Q: What does r2SCAN meta-GGA give for La3AuZn2 (110) [P4/mmm] (5.3 Å thick film)?
A: The surface energy is 0.90 J m-2.